DFT results

K2TeBr4I2 (space group I4/m), on the lattice of Rb2TeBr4I2; HISS; calculated smallest direct gap 3.058 eV